DFT results

According to r²SCAN+rVV10, an Al atom (in C6H20AlN3; bonded to 3 N, and to O of the surface) of reacted Al(NMe2)3 (turned into C6H20AlN3 (with H2 from the slab, on O)) on (0001) face of low quartz (α-SiO2), terminated by geminal silanols at 9.7 per nm² (surface coverage 0.70 nm⁻²) (remark: other products may be lower) has a minimum Al–N bond length of 1.78 Å, a largest bond length d(Al–N) of 1.99 Å, a length of the Al-O bond to the substrate of 1.71 Å and a height z (z = 0 at the top heavy atom of the adsorbate-free surface) of 1.7 Å.